DFT results

| Compound | System | Functional | Remark | Result |
|---|---|---|---|---|
| Al(CH3)3I on Mo(321) | - | rev-vdW-DF2 | this method missed its lab check; some starts fell apart, so it may be short-lived | formation energy relative to Al(s), CH4(g), HI(g) and H2(g) -1.62 eV |
| SiCl_ad on the CoSi(100) facet terminated by both Co and Si and already bearing O adatoms at an areal density of 10.2 nm⁻² | slab cell with a surface area of 1.17 nm² | r2SCAN+rVV10//rev-vdW-DF2 | the same calculation in rev-vdW-DF2 missed its lab check on clean surfaces; the surface itself rearranges; the energy of spin polarization is rev-vdW-DF2's; the layer rearranges into a lower form than its reference; an adsorbed state may be short-lived; the layer has a lower arrangement that the search missed; may include a further rebuilding of the surface; the slab's lower magnetic state isn't used | formation energy taking SiH4(g), HCl(g) and H2(g) as reference states -1.96 eV; ΔE_ads relative to the clean surface (positive = weaker adsorption) -0.44 eV |
| CH3CH(C)NC(CH3)N on Co(0001) | - | rev-vdW-DF2 | this method missed its lab check | formation energy taking CH4(g), NH3(g) and H2(g) as reference states 4.85 eV |
| cyclic adsorbate cyclo[C(CHCH)CHCHCHCH] on a Rh(111) slab | - | rev-vdW-DF2 | this method missed its lab check | E_f (vs. CH4(g), H2(g)) 5.53 eV |
| interstitial hydrogen near the 4H-SiC(1-100)/SiO2 interface | 5.6 Å into the amorphous SiO2 from interface 2, bonded to 1 O at charge +1, bonded to 1 Si at charge -1, Fermi level at the VBM of 4H-SiC, against H2 molecules | DFT (r2SCAN) | one site in one model; the H stays a proton, with its electrons on the stack's own atoms; not checked against measurements | defect formation energy in charge state 0 2.09 eV |
| amorphous indium gallium oxide (In:Ga = 1:5 in atomic ratio) with interstitial fluorine | site of a twofold-coordinated fluoride anion at charge -1, F–Ga distances of 1.98 and 2.01 Å, Fermi energy at the conduction band edge, with respect to ½F2 | DFT (r2SCAN) | a learned potential made the glass; not checked against measurements; one site in one model | formation energy in charge state -1 -3.29 eV |
| SiN adsorbed on Ni-terminated δ-Ni2Si(100) (axes b < a < c) | - | optB88-vdW//rev-vdW-DF2 | the same calculation in rev-vdW-DF2 missed its lab check | formation energy taking NH3(g), SiH4(g) and H2(g) as reference states -0.06 eV |
| Ru(CH3CH) on Ru(10-15) | - | optB88-vdW//rev-vdW-DF2 | the same calculation in rev-vdW-DF2 missed its lab check | formation energy referenced to solid Ru and gas-phase CH4 and H2 1.23 eV |